Calculated properties

Compound & Symmetry & Method & Result \\
\hline
AcCuIrO₅ & #2 & r2SCAN+U & electron occupation of the 5d subshell per iridium atom 6.3; barycentre of the filled part of the Ir 5d band referenced to the valence band edge Ev -4.23 eV; electron occupation of the 2p subshell per oxygen atom 4.8; barycentre of the filled part of the O 2p band referenced to the valence band edge Ev -3.64 eV \\
NaPbRhF₆ & #102 & r2SCAN & electron occupation of the 2p subshell per fluorine atom 5.6; barycentre of the filled part of the F 2p band referenced to the valence band edge Ev -4.30 eV \\
CaAu2Bi & Fm-3m & r2SCAN & electron occupation of the 5d subshell per gold atom 9.8; EF-referenced center of mass of the occupied Au 5d partial DOS -4.48 eV; electron occupation of the 6s subshell per bismuth atom 1.9; EF-referenced center of mass of the occupied Bi 6s partial DOS -11.24 eV; electron occupation of the 6p subshell per bismuth atom 3.8; EF-referenced center of mass of the occupied Bi 6p partial DOS -3.37 eV \\
PbAs₂O₆ & #193 & r2SCAN & electron occupation of the 6s subshell per lead atom 1.9; barycentre of the filled part of the Pb 6s band referenced to the valence band edge Ev -5.13 eV; electron occupation of the 6p subshell per lead atom 0.8; barycentre of the filled part of the Pb 6p band referenced to the valence band edge Ev -3.78 eV; electron occupation of the 4s subshell per arsenic atom 0.7; barycentre of the filled part of the As 4s band referenced to the valence band edge Ev -10.25 eV \\